{"compound": "amorphous ternary oxide containing indium and zinc in a mole ratio of 2 to 1", "system": "In atom (neighbours O at 2.07, 2.07, 2.08, 2.09 and 2.18 Å; nearest metal Zn at 3.22 Å; 2.63 Å from the defect) at interstitial H (charge +1; as a hydroxyl; nearest metals Zn at 2.4 Å, In at 2.6 Å, In at 2.7 Å, In at 2.7 Å and Zn at 3.0 Å)", "method": "HSE06 on r²SCAN geometries", "remark": "such values missed their lab check, which had only other elements; a learned potential made the glass; includes a lasting rearrangement of the glass", "¹¹⁵In nuclear quadrupole coupling constant (C_Q) [MHz]": 180, "quadrupolar asymmetry": 0.64}
{"compound": "low-density amorphous structure of InGaZnO4 at 5.53 grams per cubic centimetre", "system": "In atom (bonded to 5 O; 3.78 Å from the defect) at interstitial H (charge +1; as a hydroxyl; nearest metals Zn at 2.4 Å, Ga at 2.7 Å, Zn at 2.8 Å, Ga at 2.8 Å and Zn at 2.9 Å)", "method": "LAK on r²SCAN geometries", "remark": "such values missed their lab check, which had only other elements; a learned potential made the glass", "¹¹⁵In nuclear quadrupole coupling constant (C_Q) [MHz]": -182}
{"compound": "amorphous oxide with a metal composition of In:Ga:Zn = 3:1:1", "system": "In atom (bonded to 6 O at 2.09 to 2.58 Å), pristine, quenched model 8", "method": "HSE06 on r²SCAN geometries", "remark": "such values missed their lab check, which had only other elements; a learned potential made the glass", "¹¹⁵In nuclear quadrupole coupling constant (C_Q) [MHz]": 169}
{"compound": "amorphous oxide with a metal composition of In:Ga:Zn = 3:2:1", "system": "In atom (bonded to 6 O at 2.10 to 2.38 Å), pristine, quenched model 5", "method": "HSE06 on r²SCAN geometries", "remark": "such values missed their lab check, which had only other elements; a learned potential made the glass", "¹¹⁵In nuclear quadrupole coupling constant (C_Q) [MHz]": 300}